Simulation summary

We ran PBEsol on Nb2Co3Ag in Ama2 (remark: without LO-TO splitting) and found that its maximum zone-center phonon frequency (no LO-TO splitting) is 337 cm⁻¹.
We ran MACE-MPA-0 (machine-learned potential) on NbW$_3$Mo in No. 42 (remark: without LO-TO splitting) and found that its maximum zone-center phonon frequency (no LO-TO splitting) is 223 cm⁻¹.
When YCo$_2$Ga$_2$ in No. 129 is calculated with PBEsol (remark: without LO-TO splitting), the maximum zone-center phonon frequency (no LO-TO splitting) is 289 cm⁻¹.
We ran SevenNet-l3i5 (machine-learned potential) on Ta$_5$Fe in No. 123 (remark: without LO-TO splitting) and found that its maximum zone-center phonon frequency (no LO-TO splitting) is 175 cm⁻¹.